When Pd2Cl5F3 in No. 8 (-3.6% biaxial strain in the (001) plane) is calculated with PBEsol (remark: without LO-TO splitting), the highest optical phonon frequency at Γ is 614 cm⁻¹.